Calculated properties

[SOGGA] rhombohedral In2Ga3NAs4 (R3m), +3% biaxial strain parallel to (0001): energy relative to the unstrained structure = 16.94 meV/atom, average in-plane stress (tensile positive) = 3.970 GPa
[optB88-vdW] orthorhombic V5Mo3 (Pmm2): computed bandgap = 0.0 eV
[HSE] tetragonal BaMgAsBr (P4/nmm), -1% biaxial strain parallel to (110): volume = 29 Å^3/atom
[GGA-PBEsol] orthorhombic In2S (indium(I) sulfide) (Cmcm): lowest ω_opt(Γ) (< 0 if imaginary) = 25.82 cm-1
[r²SCAN] monoclinic Al2Si2SO5 (Cm): ΔHf = -2.5 eV per atom
[GGA-PBEsol] monoclinic YAgSn2S4 (P2/m), [001] axis strained uniaxially by +1%: volume = 22 Å^3/atom
[HSE] Hg4Mg2SeTe5 (Cm): hole eff. mass (directional harmonic avg.) = 0.149 mₑ
[MACE-MPA-0 (machine-learned potential)] MgMn3SeSTe2 (Pm) (remark: not the ground state): ΔHf = -0.5 eV per atom